DFT results

F on O's site in amorphous In-Ga-Zn oxide (In:Ga:Zn = 4:2:3)
functional: HSE06 (relaxed in HSE06)
remark: a learned potential made the glass; not checked against measurements; a lower hop is often missed; one hop doesn't show how mobile it is
σ over sites of the minimum single-hop migration barrier, F at q = +1: 0.37 eV

Mo(CO)₂ on N/Mo(321) at an N precoverage of 10.8 atoms/nm², in-plane cell area 1.11 nm²
functional: optB88-vdW//rev-vdW-DF2
remark: the same calculation in rev-vdW-DF2 missed its lab check on clean surfaces; the surface itself rearranges; the layer rearranges into a higher form than its reference, and a lower one may exist; the layer has a lower arrangement that the search missed; the search may have missed a lower arrangement of the layer; the clean surface was searched harder than the layer
weakening of adsorption relative to the clean surface (positive if weaker): 1.05 eV

gas-phase adduct of RhCl₃ with SiH₂Cl₂ preceding the silylation step that forms Rh(SiHCl₂)Cl₂ and HCl, singlet state
functional: ωB97X-D3(BJ)
remark: a ground state's spin is unsure
relative entropy at 298 K and 1 bar (vs. separated reactants): -170.9 J/(mol K)

hexagonal lanthanum sesquioxide, (Si_La + N_O) complex, charge -1, spin 1/2, on the O site with 4 La at a mean 2.39 Å, about C1 symmetry, nucleus: La with 7 O at 2.41 to 2.94 Å, with the most spin
functional: hybrid DFT (HSE06)
remark: this charge is never the stable one; the cell is far too small for this state; the isotropic part lacks core polarization
isotropic hyperfine constant a_iso of ¹³⁹La: 36.3 MHz
¹³⁹La dipolar hyperfine term A_dip (A∥ = A_iso + 2A_dip): 10.9 MHz

hydrogen-terminated silicon (111) with one Si-H bond per top-layer atom, etch step (*Si)GeF3 → *SiF + GeF2(g) (GeF2 leaving), simulation cell of 1.15 nm²
functional: transition-state theory on RPBE//r2SCAN+rVV10
remark: r2SCAN+rVV10 missed its lab check on barriers
barrier-crossing rate constant at 25 °C, expressed as log10(k/s⁻¹): -3.9
barrier-crossing rate constant at 250 °C, expressed as log10(k/s⁻¹): 3.4
barrier-crossing rate constant at 600 °C, expressed as log10(k/s⁻¹): 7.3

amorphous 4:1:1 indium-gallium-zinc oxide, O atom (neighbours In at 2.12 Å (which has 6 O), In at 2.16 Å (6 O), In at 2.17 Å (6 O), In at 2.26 Å (5 O)), melt-quench model no. 5, without defects, 1 eV smearing, energy calibration from the experimental ZnO peak position
functional: r2SCAN with a full core hole
remark: not checked against measurements; a learned potential made the glass
O K-edge σ_abs at peak 1 of 2: 0.86 Mb
O K-edge absorption cross section at the 2nd of 2 peaks: 1.04 Mb

reaction CoCp(CO)2* → Co(CO)2* + (Cp)* on Co/Si-terminated CoSi(100) precovered with 14.1 Si per nm², in-plane cell area 1.56 nm²
functional: r2SCAN+rVV10//rev-vdW-DF2
remark: the same calculation in rev-vdW-DF2 missed its lab check on clean surfaces' barriers; the barrier may be too high, as the path starts above the reactants' lowest state; the surface itself rearranges; DFT didn't follow the whole path; the slab's lower magnetic state isn't used
E_TS relative to the gas-phase reactant: -0.77 eV

monoclinic hafnium(IV) oxide, (S_O + Ba_Hf) complex, charge +1, spin 1/2, on the O site with 3 Hf at a mean 2.08 Å, about C1 symmetry, nucleus: S with 2 O at 1.66 to 2.02 Å, 3 Hf at 2.48 to 3.21 Å and 1 Ba at 2.84 Å, part of the defect and with the most spin
functional: DD-PBE0 on HSE06 geometries
remark: this charge is never the stable one
∫(ρ↑ − ρ↓) dV over the atom's Voronoi cell: 0.497 electrons

interstitial H in amorphous In2O3 (in cells of 150 atoms), N = 150 atoms, sample 5, E_F − E_CBM = 0, with respect to ½H₂
functional: hybrid DFT (HSE06)
remark: a learned potential made the glass; not checked against measurements
E_f at the most stable site (q = +1): -1.56 eV
formation energy E_f at the most favorable site for charge -1, with the -1 state restricted to the hydride: 1.57 eV
defect formation energy at the lowest-energy site (q = -1, OH beside two trapped electrons): 1.20 eV

bond scission in Al(CH₃)₂Cl* to give Al(CH₃)Cl* and CH₃* on Al-terminated Al₃Ta(110) with a pre-existing F adlayer of 15.1 atoms per nm², in-plane cell area 1.4 nm²
functional: rev-vdW-DF2
remark: this method missed its lab check on clean surfaces' barriers; the layer has a lower arrangement that the search missed; the saddle has no imaginary mode on a rigid slab; the surface itself rearranges; counts from the reactant's rearranged layer; the search may have missed a lower arrangement of the layer; may include a further rebuilding of the surface; it binds differently on the clean surface; the clean surface's value is doubtful
change in apparent activation energy relative to the clean surface, both measured from the gas phase: 1.24 eV

amorphous In-Ga oxide (In:Ga = 3:1), Ga atom (neighbours O at 1.86, 1.87, 1.97 and 2.01 Å; H at 1.69 Å; nearest metal In at 3.19 Å; 1.69 Å from the defect) at an O vacancy holding one H (charge +1; as H on metal; the missing O was bonded to 3 In and 1 Ga; nearest metals Ga at 1.8 Å, In at 2.2 Å, In at 2.3 Å, In at 2.8 Å and Ga at 3.4 Å)
functional: HSE06 ΔSCF on r2SCAN geometries
remark: not checked against measurements; a learned potential made the glass; without the cell's charged background, about 0.2 eV higher per unit of positive charge
Ga 2p BE shift vs. mean Ga BE of the defect-free film: -0.06 eV

alpha-cristobalite SiO₂ (101) surface carrying 4.9 × 10¹⁴ single silanols/cm², band of the bend of OH bonded to Si (mixed with the Si-O stretch of OH bonded to Si; 2 modes per cell) at the reacting site after the step O-MoCl4* + H2O → O-MoCl3(OH)* + HCl (earlier: MoCl5 binds at O-H and loses Cl as HCl), in-plane cell area of 1.6 nm²
functional: r2SCAN+rVV10
remark: such values missed their lab check in r2SCAN+rVV10; the product may have lower forms
harmonic vibrational frequency of the band's lowest mode: 991 cm^-1
harmonic wavenumber of the highest mode in the band: 1024 cm^-1

clean c(4×4)β surface of AlAs(001), reaction InCH3(g) → InCH3* (adsorption of a growth species), in-plane supercell area of 1.28 nm²
functional: RPBE//r2SCAN+rVV10
remark: not checked against measurements; a bond of the slab itself opens
binding energy of the adsorbate (negative if bound): -0.96 eV

zinc-blende indium monophosphide, (S_P + Mg_In) complex, charge 0, atom: P with 1 Mg at 2.50 Å and 3 In at 2.53 to 2.55 Å, 2.5 Å from the defect
functional: PBEsol ΔSCF on r2SCAN geometries
remark: such values missed their lab check, which had only other elements; one k-point can split like atoms by about 0.3 eV
binding-energy shift of the P 2p photoemission peak from its position in the defect-free material: -0.34 eV

rutile GeO2 (P42/mnm), Tc on Ge's site, charge +1, spin 1, about C2h symmetry, nucleus: O with 1 Tc at 1.91 Å and 2 Ge at 1.91 to 1.95 Å, 1.91 Å from the atom with the most spin, mean of 2 alike
functional: hybrid DFT (HSE06)
remark: the ground state is unsure
isotropic hyperfine interaction with the oxygen-17 nucleus: 0.45 MHz
¹⁷O anisotropic hfi parameter (A∥ − a)/2: 1.91 MHz
¹⁷O nuclear quadrupole coupling e²Qq/h: 4.30 MHz
quadrupole asymmetry parameter: 0.43
∫(ρ↑ − ρ↓) dV over the atom's Voronoi cell: 0.050 electrons
spin-up minus spin-down p occupation in the atom's PAW sphere: 0.017 electrons

amorphous In-Ga-Zn oxide (In:Ga:Zn = 3:1:1), In atom (bonded to 6 O; 3.24 Å from the defect) at an O vacancy holding one H (charge -1; as H on metal; the missing O was bonded to 2 In and 2 Zn; nearest metals Zn at 1.7 Å, In at 1.9 Å, Zn at 2.2 Å, In at 2.4 Å and Zn at 3.3 Å)
functional: HSE06 on r2SCAN geometries
remark: such values missed their lab check, which had only other elements; a learned potential made the glass; it may ionize in a larger cell; metals trap two of the electrons, and in HSE06 such forms are almost never as stable as charge +1; the sign means little, as η is near 1
¹¹⁵In nuclear quadrupole coupling constant (C_Q): -199 MHz

C_i near SiO₂/4H-SiC on the polar (0001) and (0001̄) faces (model 3), 5.0 Å into the amorphous SiO2 from interface 2, the C face, (000-1), of 4H-SiC against SiO2, bonded to 1 O + 1 Si at charge +2, bonded to 1 O + 2 Si at charge -2, Fermi level at the VBM of 4H-SiC, against graphite
functional: hybrid DFT (HSE06)
remark: one site in one model; includes a wider rearrangement of the stack; not converged with the cell's size; not checked against measurements
formation energy (q = +2): 3.70 eV

bare (100)-oriented copper surface, surface Cu atom (bonded to 8 Cu, and to Cl and Hf of the adsorbate; 0.1 Å above the adsorbate-free surface's top heavy atom; one of 4 alike) beside intact adsorbed HfCl4, adsorbate coverage of 0.99 per nm²
functional: r2SCAN+rVV10
lower end of the Cu–Cu bond-length range: 2.51 Å
maximum Cu–Cu bond length: 2.57 Å
d(Cu–Cl_ads): 2.42 Å
d(Cu–Hf_ads): 3.21 Å

Ga-Zn-O in the amorphous phase (Ga:Zn at. ratio 2:1), O atom (bonded to 2 Ga and 2 Zn; 2.81 Å from the defect) at an O vacancy holding one H (charge -1; as H on metal; the missing O was bonded to 2 Ga and 1 Zn; nearest metals Ga at 1.7 Å, Zn at 2.0 Å, Ga at 2.5 Å, Zn at 3.0 Å and Ga at 3.1 Å)
functional: HSE06 on r2SCAN geometries
remark: such values missed their lab check; a learned potential made the glass; metals trap two of the electrons
C_Q (e²qQ/h) of ¹⁷O: -4.06 MHz

tetragonal (P42/nmc) Hf0.5Zr0.5O2 with Al on 6.25% of the cation sites and P on 6.25% of the cation sites, stress-free, one quasi-random Hf14Zr14Al2P2O64 cell
functional: DFT (r2SCAN)
remark: the same calculation in r2SCAN+rVV10 missed its lab check; the tetragonal cell is distorted, and is tetragonal only on average
energy difference from the polar Pca2_1 phase, E − E(Pca2_1): -95.9 meV per formula unit

wet-etch step in which HF in water breaks the Ge-O bond of the GeO cluster model Ge(OH)-OGeOH, associative attack at 1 molar etchant, with 3 more water molecules included explicitly
functional: ωB97M-V/C-PCM//B3LYP-D4
remark: this method missed its lab check
ΔG of the reactant complex vs. separated reactants (25 °C): 26.0 kJ/mol
ΔG(INT1, adduct) at 25 °C relative to separated reactants: -34.6 kJ/mol
Gibbs energy ΔG at 25 °C of transition state 2 (2 hydrogen transfers) referenced to infinitely separated reactants: -5.3 kJ/mol
ΔG(separated reactants → adduct Int2) at 25 °C: -21.0 kJ/mol
ΔG‡ for H transfer via TS3 measured from the separated reactants at 25 °C: -17.5 kJ/mol
Gibbs free energy of the third intermediate (adduct) relative to the separated reactants at 25 °C: -26.1 kJ/mol

reaction Zr(MeCp)(CH3)* → Zr(CH3)* + (MeCp)* on Si-terminated ZrSi2(021) (axes c < a < b)
functional: harmonic transition-state theory on rev-vdW-DF2
remark: this method missed its lab check on barriers; no saddle was found on the path
base-10 logarithm of the forward reaction rate constant in s⁻¹ at 200 °C: -3.8
base-10 logarithm of the forward reaction rate constant in s⁻¹ at 300 °C: -0.4
base-10 logarithm of the forward reaction rate constant in s⁻¹ at 400 °C: 2.0
300 °C reverse rate constant per site at unit coverages, log10(k/s⁻¹): 7.7

Al,W-codoped polar orthorhombic ZrO₂ (Pca2₁) with 6.25% Al and 3.12% W on the cation sites, σ = 0, Zr₂₉Al₂WO₆₄ SQS (one configuration), lowest path found for P reversal of 32 f.u., no constraint on the path
functional: r2SCAN+rVV10
remark: not checked against measurements
energy barrier to polarisation reversal, ΔE_b: 8.8 meV per formula unit

a Ge dangling bond (backed by three Si) near the interface of SiO2 on relaxed Si0.75Ge0.25(001), 0.5 Å into the Si0.75Ge0.25 from interface 2, total charge 0, reaction: Ge• + HF → Ge-F + H
functional: RPBE + transition-state theory with a kT/h prefactor
remark: one path at one site in one model; not checked against measurements
log10 of the ZPE-corrected forward rate constant in s⁻¹ at 125 °C: -9.7
log10 of the ZPE-corrected forward rate constant in s⁻¹ at 400 °C: -0.2
decadic logarithm of the ZPVE-corrected rate constant of the reverse reaction in s⁻¹ at 125 °C: 9.8
decadic logarithm of the ZPVE-corrected rate constant of the reverse reaction in s⁻¹ at 400 °C: 11.3